{"compound": "CuIn", "space_group": "Pnma", "system": "(211) surface", "method": "RPBE", "work function Φ [eV]": 4.01}
{"compound": "tetragonal Mn₂Pd₆Cu", "space_group": "P4₂/mnm, #136", "system": "(110) surface plane", "method": "r2SCAN", "work function Φ [eV]": 4.72}
{"compound": "orthorhombic CaNi₃Al₂", "space_group": "Cmmm, #65", "system": "(100) surface plane, no spin", "method": "r2SCAN", "work function Φ [eV]": 3.79}
{"compound": "hexagonal Lu₅Pt₃", "space_group": "P6₃/mcm, #193", "system": "(0001) surface plane", "method": "r2SCAN", "work function Φ [eV]": 3.05}
{"compound": "SrPd4Te2", "space_group": "P42/mnm", "system": "(211) surface", "method": "r2SCAN", "work function Φ [eV]": 4.20}
{"compound": "La4N3S", "space_group": "R-3m", "system": "(01-15) surface", "method": "r2SCAN", "work function Φ [eV]": 2.12}
{"compound": "monoclinic Pd₄AuB", "space_group": "C2/m, #12", "system": "(100) surface plane", "method": "r2SCAN", "work function Φ [eV]": 4.40}
{"compound": "tetragonal PbLu₂O₂", "space_group": "I4/mmm, #139", "system": "(103) surface plane", "method": "r2SCAN", "work function Φ [eV]": 3.49}
{"compound": "tetragonal CsRu₂S₂", "space_group": "I4/mmm, #139", "system": "(001) surface plane", "method": "r2SCAN", "work function Φ [eV]": 1.70}
{"compound": "orthorhombic Ta₆Mo₅Fe", "space_group": "Immm, #71", "system": "(101) surface plane", "method": "r2SCAN", "work function Φ [eV]": 4.08}
{"compound": "orthorhombic Pd₅TlSb₃", "space_group": "Cmcm, #63", "system": "(010) surface plane", "method": "r2SCAN", "work function Φ [eV]": 4.45}
{"compound": "NaCl-type indium(III) phosphide", "system": "(210) surface plane", "method": "r2SCAN", "work function Φ [eV]": 4.66, "experiment": "InP (zincblende, F-43m): work function = 4.65 eV"}
{"compound": "orthorhombic ordered Hf₁.₅Ti₀.₅N", "space_group": "Amm2, #38", "system": "(010) surface plane", "method": "r2SCAN", "work function Φ [eV]": 3.61}
{"compound": "tetragonal Ba₃InN", "space_group": "P4/mbm, #127", "system": "(101) surface plane", "method": "r2SCAN", "work function Φ [eV]": 2.25}
{"compound": "hexagonal Hf₂Fe₃Si", "space_group": "P6₃/mmc, #194", "system": "(0001) surface plane", "method": "r2SCAN", "work function Φ [eV]": 3.70}
{"compound": "orthorhombic NdPd₂Si", "space_group": "Pnma, #62", "system": "(201) surface plane", "method": "r2SCAN", "work function Φ [eV]": 3.68}
{"compound": "rhombohedral Sb₃Se₄", "space_group": "R3̄m, #166", "system": "(0001) surface plane", "method": "r2SCAN+D4", "work function Φ [eV]": 4.56}
{"compound": "Y3AlN", "space_group": "Pm-3m", "system": "(210) surface", "method": "r2SCAN", "work function Φ [eV]": 3.17}
{"compound": "rhombohedral Ce₂NiRh₃", "space_group": "R3̄m, #166", "system": "(112̄3) surface plane", "method": "r2SCAN", "work function Φ [eV]": 3.17}
{"compound": "TiNbTc2", "space_group": "Fm-3m", "system": "(221) surface", "method": "r2SCAN", "work function Φ [eV]": 4.00}
{"compound": "Ni2TiSn", "space_group": "Fm-3m", "system": "(110) surface, no spin", "method": "r2SCAN", "work function Φ [eV]": 4.43}
{"compound": "monoclinic cobalt monogermanide", "system": "(010) surface plane, no spin", "method": "r2SCAN", "work function Φ [eV]": 4.92}
{"compound": "tetragonal Nd₂Ni₂In", "space_group": "P4/mbm, #127", "system": "(201) surface plane, no spin", "method": "r2SCAN", "work function Φ [eV]": 3.24}
{"compound": "B2 FeCo", "space_group": "Pm-3m", "system": "(110) surface", "method": "RPBE", "work function Φ [eV]": 4.66}
{"compound": "L12 TiIr₃", "space_group": "Pm3̄m, #221", "system": "(221) surface plane", "method": "r2SCAN", "work function Φ [eV]": 4.72}
{"compound": "A15 V₃Ir", "system": "(221) surface plane", "method": "r2SCAN+rVV10", "work function Φ [eV]": 4.20}
{"compound": "orthorhombic Ba₃Nb₁₆O₂₃", "space_group": "Cmmm, #65", "system": "(010) surface plane", "method": "r2SCAN", "work function Φ [eV]": 2.45}
{"compound": "hexagonal LaNi₄B", "space_group": "P6/mmm, #191", "system": "(112̄2) surface plane, no spin", "method": "r2SCAN+rVV10", "work function Φ [eV]": 3.61}
{"compound": "B2 AgCd", "system": "(210) surface plane", "method": "r2SCAN", "work function Φ [eV]": 4.08}
{"compound": "tetragonal LaPd₂Ge₂", "space_group": "I4/mmm, #139", "system": "(103) surface plane", "method": "r2SCAN", "work function Φ [eV]": 3.86}
{"compound": "monoclinic Th₅Pd₂", "space_group": "C2/c, #15", "system": "(201̄) surface plane", "method": "LDA", "work function Φ [eV]": 3.71}
{"compound": "MnFeGa", "space_group": "Pnma", "system": "(201) surface", "method": "r2SCAN", "work function Φ [eV]": 4.10}